Simulation summary

Task: estimate the r²SCAN result for LiZnMoO4F (space group Pnnm) (no spin).
Answer: mean atomic volume 13.8 Å³/atom

Task: estimate the r²SCAN result for Ca3Ba2O5 (space group C2/m).
Answer: calculated direct band gap 3.04 eV

Task: estimate the r2SCAN+rVV10 result for BiGa5P4 (space group Pm).
Answer: mean atomic volume 21.9 Å³/atom

Q: What does r²SCAN give for the (123) surface of AgBI4 (space group I-4) (remark: perhaps lowered by a distortion)?
A: The surface energy γ is 0.11 J m-2.